Relaxed structures from a DFT study of the reaction Ni(CO)4* → Ni(CO)3* + CO* on Al/Ni-terminated NiAl(110) precovered with 5.3 CH3 per nm²

They can include metastable forms and reference structures, such as a clean host or a free molecule. Learned potentials proposed many of the starting structures, and made any amorphous part.

A slab (Al32C5H15Ni32), relaxed in rev-vdW-DF2 with the first 32 atoms held:
84
Lattice="9.9787 0 0 -3.3262 9.408 0 0 0 25" pbc="T T F"
Ni 0 0 6
Al 2.495 0 6
Ni 4.989 0 6
Al 7.484 0 6
Al -0.832 2.352 6
Ni 1.663 2.352 6
Al 4.158 2.352 6
Ni 6.652 2.352 6
Ni -1.663 4.704 6
Al 0.832 4.704 6
Ni 3.326 4.704 6
Al 5.821 4.704 6
Al -2.495 7.056 6
Ni 0 7.056 6
Al 2.495 7.056 6
Ni 4.989 7.056 6
Al 0.832 1.176 8.037
Ni 3.326 1.176 8.037
Al 5.821 1.176 8.037
Ni 8.316 1.176 8.037
Ni 0 3.528 8.037
Al 2.495 3.528 8.037
Ni 4.989 3.528 8.037
Al 7.484 3.528 8.037
Al -0.832 5.88 8.037
Ni 1.663 5.88 8.037
Al 4.158 5.88 8.037
Ni 6.653 5.88 8.037
Ni -1.663 8.232 8.037
Al 0.832 8.232 8.037
Ni 3.326 8.232 8.037
Al 5.821 8.232 8.037
Ni 4.993 0.002 10.028
Al -0.824 2.348 10.02
Al 4.141 2.369 10.011
Ni 6.652 2.365 10.034
Al 5.791 4.707 10.039
Ni 8.3 4.698 10.011
Ni 0 7.06 10.006
Al 2.493 7.064 10.005
Ni 4.965 7.059 10.014
Al 7.463 7.054 9.993
Ni 0.023 0.042 10.128
Al 2.485 0.041 10.097
Al 4.176 9.401 10.066
Al 0.82 4.698 10.151
Ni 3.269 4.682 10.156
Ni 1.658 2.367 10.308
Ni 6.672 5.904 11.947
Ni -1.716 8.097 11.912
Al 5.879 1.15 12.025
Ni 8.314 1.198 11.993
Ni 3.461 1.289 12.004
Ni -0.153 3.407 12.026
Ni 4.986 3.506 11.979
Ni 1.737 6.08 12.009
Ni 3.311 8.199 12.014
Al 0.737 8.284 12.031
Al 7.42 3.593 12.068
Al -0.827 5.858 12.07
Al 4.252 5.86 12.076
Al 5.786 8.213 12.115
Al 0.925 1.064 12.383
Al 2.386 3.643 12.397
C 4.733 1.865 13.703
C 8.563 2.749 13.7
C 1.913 7.506 13.697
H 8.483 1.688 14.029
H 2.885 7.926 14.047
H 3.763 1.466 14.073
H 4.805 2.911 14.065
H -0.456 3.132 14.107
H 1.837 6.486 14.123
H 1.134 8.094 14.228
H 5.512 1.302 14.26
H 7.774 3.292 14.263
C 0.989 0.659 14.384
C 2.342 3.942 14.419
H 1.88 0.062 14.633
H 0.113 0.064 14.692
H 1.377 4.372 14.731
H 3.135 4.645 14.725
H 1.006 1.576 14.993
H 2.491 3.012 14.986
